* Ru(0001)-p(2×2)-O (θ = 1/4, hcp sites), S atom (bonded to 2 O, and to 2 Ru of the surface) of intact adsorbed SO2, adsorbed at a surface density of 0.99 × 10¹⁴ per cm²: r²SCAN+rVV10 shortest bond length S-O 1.45 Å, longest bond length S-O 1.54 Å, bond length S-Ru (to the surface) 2.28 Å, height above the adsorbate-free surface's top heavy atom 0.7 Å
* bare zinc-blende ZnS(110), surface S atom (bonded to 3 O of the adsorbate; 1.1 Å above the adsorbate-free surface's top heavy atom) beside reacted O3 (split into 3 × O (on S and Zn)), adsorbed at a surface density of 0.82 × 10¹⁴ per cm²: r²SCAN+rVV10 (remark: other products may be lower) shortest bond length S-O (to the adsorbate) 1.51 Å, longest bond length S-O (to the adsorbate) 1.65 Å